Calculations on AgAu6Zn2 in C2/m, No. 12 with r²SCAN yield an elastic constant (C11) of 178 GPa, an elastic constant (C12) of 115 GPa, an elastic constant (C13) of 117 GPa, an elastic constant (C22) of 153 GPa, an elastic constant (C23) of 127 GPa and an elastic constant (C33) of 170 GPa.

Calculations on Zn3Al13 in Amm2, No. 38 with r²SCAN yield a states at the Fermi level per eV per atom of its element (Zn 3d) of 0.016 and a states at the Fermi level per eV per atom of its element (Al 3p) of 0.24.